I-42d MgGeP2(001) on C2/m Al2O3(100) | r2SCAN+rVV10 | interfacial work of separation 0.620 J/m^2 | minimum atom–atom distance between film and substrate 2.13 angstrom | interface dipole Δ 0.353 eV